DFT results

At the r²SCAN + transition-state theory level, H interstitial defect in amorphous InGaZnO4, cooling rate = 3 K/ps (mean over samples) (remark: a learned potential made the glass; the activation energy is too high, to judge by measurements) shows a common logarithm of the defect's diffusion coefficient in cm² s⁻¹, charge state +1, 100 °C of -17.4, a common logarithm of the defect's diffusion coefficient in cm² s⁻¹, charge state +1, 200 °C of -14.0, a common logarithm of the defect's diffusion coefficient in cm² s⁻¹, charge state +1, 300 °C of -11.8 and a common logarithm of the defect's diffusion coefficient in cm² s⁻¹, charge state +1, 400 °C of -10.2.

According to r²SCAN-D4//ωB97X-D3(BJ), the gas-phase protolysis WCl6 + HN(CH3)2 → W(N(CH3)2)Cl5 + HCl (remark: the same calculation in ωB97M-V missed its lab check on activation energies) has an activation enthalpy ΔH‡ at 298 K for the singlet pathway from isolated reactants of 65.8 kJ/mol.

At the harmonic transition-state theory on r²SCAN+rVV10//rev-vdW-DF2 level, the reaction CHC(C)C(CH3)CO* → CCC(CH3)CO* + CH* on Ru(10-15) (remark: the same calculation in rev-vdW-DF2 missed its lab check on barriers) shows a log10 of the forward rate constant in s⁻¹ at 200 °C of -0.5, a log10 of the forward rate constant in s⁻¹ at 300 °C of 1.8, a log10 of the forward rate constant in s⁻¹ at 400 °C of 3.3 and a log10(k_rev/s⁻¹) at 300 °C, per site at unit coverages of -3.1.

At the r²SCAN ΔSCF on r²SCAN+rVV10 geometries level, a Hf atom (in Cl3H2HfO3Ti; bonded to 3 O, and to 2 O of the surface) of the adsorbed product of the step Hf-O-H* + TiCl4 → Hf-O-TiCl3* + HCl (earlier: HfCl4 binds at O-H and loses Cl as HCl, then H2O replaces the grafted group's Cl with OH, releasing HCl (three times)) on α-cristobalite SiO2(101) with 4.9 single silanols per nm² (coverage 0.61 per nm²) (remark: its lab check passed, but had no case like this; its calibration, in a metal, may not carry over; the product may have lower forms; less sure for a transition metal in a compound) shows an EB(Hf 4f7/2) (adsorbate-free surface E_vac = 0, calibrated to one experimental line) of 23.17 eV.

At the a collision-limit estimate on CCSD(T)//PBE0-D3(BJ) level, the gas-phase reaction PbF2 → PbF + F (remark: not checked against measurements; spin-orbit coupling is treated only roughly) shows a log10 of the upper limit to the high-pressure-limit rate constant (s⁻¹) at 200 °C of -31.0, a log10 of the upper limit to the high-pressure-limit rate constant (s⁻¹) at 300 °C of -22.8 and a log10 of the upper limit to the high-pressure-limit rate constant (s⁻¹) at 400 °C of -17.1.

At the ωB97M-V/SMD//B3LYP-D4 with no outer waters level, the aqueous conversion of [CuBr(H2O)3] (distorted tetrahedral, singlet) to [CuBr(H2O)] (linear, singlet) (balanced by liquid water) (remark: not checked against measurements) shows a ΔG°(25 °C) of -15.2 kJ/mol.

According to r2SCAN meta-GGA, Pd on Si's site next to interstitial H in diamond cubic Si (space group Fd-3m) (charge -1, C1 but nearly Cs symmetry) (remark: the structure may be metastable in r2SCAN; the ground state's spin is unsure) has a length of the H–Pd bond at the defect center in a supercell of 64 lattice sites with single-k-point sampling of 1.615 Å and a net integrated spin magnetization of 0 μ_B.

According to r²SCAN-D4//ωB97X-D3(BJ), the I⁻ + AlI2⁺ ion-pair channel of gas-phase AlI3 under electron impact (remark: not checked against measurements) has a thermochemical threshold Eth(0 K) of 7.54 eV.

At the RPBE on r²SCAN+rVV10 geometries level, Ir single atom on pristine 2D hexagonal bilayer SiO2, free-standing (remark: not checked against measurements; the top is a crossing of two electronic states; assumes that the spin changes freely) shows a penetration barrier through the sheet from the most stable site of 1.65 eV.

At the optB86b-vdW level, monolayer WS2 supported by a polar CuGaP2Se6 monolayer (2×2 on 1×1 cells, the polar layer strained to fit, the polar layer's dipole away from WS2, which lies on its side without the Cu) (remark: not checked against measurements) shows an interlayer cohesive energy of 20.03 meV Å⁻², a vertical distance between the nearest atomic planes of adjacent layers of 3.360 Å and a V(top vacuum) − V(bottom vacuum) of -0.346 V.

According to r²SCAN-D4//ωB97X-D3(BJ), gaseous CoO(OH) (name: hydroxooxocobalt) (remark: not checked against measurements) has an E(neutral) − E(anion) with both at the neutral equilibrium geometry of 2.12 eV, an AEA of 2.17 eV and a negative-ion vertical detachment energy of 2.28 eV.

At the r²SCAN+rVV10 level, atomic F adsorbed on bare Si0.5Ge0.5(100), with buckled dimers (p(2×2)) (coverage 0.82 per nm²) (remark: this method missed its lab check; one random arrangement of the alloy) shows an E_ads (negative for stable adsorption) of -5.49 eV and an E(adsorbate/surface) − E(surface) − ½E(F2) of -4.63 eV.

According to r2SCAN meta-GGA, monoclinic (P21/c) HfO2 with Al on 12.5% of the cation sites, Si on 6.25% of the cation sites and compensating vacancies on 3.12% of the O sites (stress-free, one quasi-random Hf26Al4Si2O62 cell) (remark: not checked against measurements) has a one third of the trace of the optical dielectric tensor of 4.24.

At the r²SCAN+rVV10 level, a neutral C atom on Si's site in clean Si(001)-2×1, strained by +1.5% in its plane (2.44 nm² cell) shows a change in the cell's outward dipole (with C in the sixth atomic layer, from the slab with C in the ninth atomic layer) of 0.00 e Å.

According to harmonic transition-state theory on optB88-vdW//rev-vdW-DF2, the reaction WH2(Cp)* → WH2* + (Cp)* on W(110) (remark: the same calculation in rev-vdW-DF2 missed its lab check on barriers; DFT didn't follow the whole path) has a log10 of the forward rate constant in s⁻¹ at 200 °C of -3.7, a log10 of the forward rate constant in s⁻¹ at 300 °C of -1.1, a log10 of the forward rate constant in s⁻¹ at 400 °C of 0.8 and a log10(k_rev/s⁻¹) at 300 °C, per site at unit coverages of 0.5.

At the rev-vdW-DF2 level, C2H2(ads) on hex. MoSi2(10-11) (Si-term.) shows a closest C(ads)–Si(surf) contact of 1.84 Å, a closest C(ads)–Mo(surf) contact of 2.35 Å, a r(C–H) within the adsorbate of 1.10 Å and an adsorbate C–C bond length of 1.40 Å.

According to RPBE//rev-vdW-DF2, a (201) slab of PdAl (space group P213, cubic) (outer planes as cut: Pd/Pd/Pd/Al at depths of 0.0/0.4/0.6/0.8 Å) (remark: not checked against measurements) has a surface energy (at mid-range chemical potentials) of 1.57 J/m2.

According to TASK on r²SCAN geometries, SiGe (F-43m) with B replacing 1.56% of the Si atoms (3.7×10²⁰ cm⁻³) (ordered alloy, periodic array of neutral dopants, at the undoped r2SCAN lattice, no spin-orbit coupling) (remark: the same calculation in HSE06 missed its lab check) has a hole optical mass from rigid-band filling of the pure host to the same carrier concentration of 0.273 m_e and a rigid-band unscreened plasma energy of the pristine host at equal hole density of 1.36 eV.

According to optB88-vdW//rev-vdW-DF2, the reaction acac* + CH3OH* → Hacac* + CH3O* on Mo(111) (Hacac: acetylacetone (enol), acac: acetylacetonate) (remark: the same calculation in rev-vdW-DF2 missed its lab check; the saddle has no imaginary mode on a rigid slab) has a transition-state energy relative to the separately adsorbed reactants of 0.05 eV.

According to LAK on r²SCAN geometries, an In atom (bonded to 5 O; to 6 O without the defect; 2.40 Å from the defect) at an O vacancy (charge 0; the missing O was bonded to 2 In and 2 Zn; nearest metals Zn at 1.5 Å, In at 1.9 Å, In at 2.4 Å, Zn at 2.6 Å and Zn at 3.0 Å) in In-Zn-O in the amorphous phase (In:Zn at. ratio 1:3) (remark: such values missed their lab check, which had only other elements; a learned potential made the glass; it may ionize in a larger cell; includes a lasting rearrangement of the glass) has an indium-115 quadrupolar coupling C_Q of -141 MHz.

At the r2SCAN meta-GGA level, the Cu adatom on fcc Cu(100) (ideal cut) (remark: not checked against measurements) shows a Vineyard attempt frequency ν* of 8.4 THz and a magnitude of the imaginary frequency along the reaction coordinate at the barrier top of 2.4 THz.

According to ωB97M-V//ωB97X-D3(BJ), AsH3 neutral loss (NbF5(AsH3)⁻ → NbF5⁻, gas phase) (remark: not checked against measurements) has a dissociation energy D_0 of 0.19 eV.

According to HSE06 hybrid DFT, an O vacancy near the interface of amorphous Al2O3 on amorphous In3GaZn2O8 (5.4 Å into the amorphous In3GaZn2O8 from interface 1, at a site bonded to 3 In + 1 Zn) (remark: one site in one model) has a spin-only total magnetic moment of the supercell, charge state +2 of 0.00 μ_B and a shortest distance between neighboring atoms across the vacancy, In-Zn, charge state +2 of 3.18 Å.

At the r²SCAN+rVV10 level, a free-standing (100) film of 8 cation layers cut from rock salt (Fm-3m) MgO (2×2 cell, with 5 H2O taken up on each face per 35 Å² cell) (remark: the same calculation in HSE06 missed its lab check; some molecules are loosely bound and turn easily; sensitive to the arrangement of H; the k-mesh can miss a band edge) shows an ionisation energy I from bulk Ev (mean of top and bottom faces) of 4.58 eV.

At the r2SCAN meta-GGA level, the H–vacancy complex in metallic silver (Ag) (space group Fm-3m, cubic) (remark: not checked against measurements) shows a log10 of the vacancy concentration per host atom required to trap 50% of the H at 100 °C of -3.4, a log10 of the vacancy concentration per host atom required to trap 50% of the H at 400 °C of -2.2 and a log10 of the vacancy concentration per host atom required to trap 50% of the H at 800 °C of -1.5.

At the B2GP-PLYP-D3(BJ)//ωB97X-D3(BJ) level, the electron-impact fragmentation of SiCl(OH) gas into the positive ion SiCl⁺ and the negative ion OH⁻ (remark: not checked against measurements) shows a thermochemical threshold Eth(0 K) of 10.80 eV.

At the HSE06 hybrid DFT level, the Sn_In-H complex near the amorphous Al2O3/bixbyite In2O3(001) interface (6.6 Å into the bixbyite In2O3 from interface 1) (remark: one site in one model) shows a spin-only total magnetic moment of the supercell, charge state +2 of 0.00 μ_B.

At the r²SCAN+rVV10//rev-vdW-DF2 level, the loss of one H atom from adsorbed CH3CHCHCH2 to the Ir(111) surface, leaving CH2CHCHCH2* and H* (remark: the same calculation in rev-vdW-DF2 missed its lab check) shows a forward barrier Ea,fwd, referenced to the adsorbed reactant of 0.55 eV.

According to a collision-limit estimate on r²SCAN-D4//PBE0-D3(BJ), the gas-phase reaction InMe(OMe)2 → InMe(OMe) + OMe (remark: not checked against measurements) has a log10 of the upper limit to the high-pressure-limit rate constant (s⁻¹) at 200 °C of -11.3, a log10 of the upper limit to the high-pressure-limit rate constant (s⁻¹) at 300 °C of -6.1 and a log10 of the upper limit to the high-pressure-limit rate constant (s⁻¹) at 400 °C of -2.4.

At the PBEsol on r²SCAN geometries level, Rh on Ru's site in amorphous Ru70Ta30 (mean over sites) (remark: not checked against measurements; a learned potential made the glass) shows a ΔE_sub, reference: bulk Rh, bulk Ru of -0.30 eV.

At the r²SCAN-D4//rev-vdW-DF2 level, solid La(C8H17N2)3 (C8H17N2 has SMILES CC[N-]C(C)=NC(C)(C)C) (molecular crystal, space group P21/c, 4 formula units per primitive cell, hypothetical packing copied from the Gd analogue) (remark: the same calculation in rev-vdW-DF2 missed its lab check on differences between like compounds) shows a static sublimation energy without vibrational contributions of 138.8 kJ/mol, a ΔH_sub(298 K) estimated as ΔE_static − 2RT of 133.9 kJ/mol and a change in D4 dispersion energy on sublimation (static, gas minus crystal) of 99.7 kJ/mol.

At the ωB97M-V/SMD//B3LYP-D4 with no outer waters level, the [Ga(NH3)6]3+ cation in aqueous media (octahedral, singlet) shows a HOMO energy of -11.643 eV, a LUMO level (possibly a diffuse orbital) of 0.273 eV, an implicit solvation energy of -1801.5 kJ/mol and a μ (center-of-mass origin) of 0.01 D.